B2 MgO by HSE06 → calculated min. direct gap 5.37 eV [measured: MgO (Fm-3m): band gap 7.83 eV]
D022 TaNi$_{3}$ (112) in I4/mmm, tetragonal by RPBE → RPBE ΔE$_{ads}$(*O) -0.906 eV, OOH adsorption energy using the revised PBE functional of Hammer, Hansen and Nørskov 2.46 eV, O adsorption energy minus OOH adsorption energy (RPBE) -3.37 eV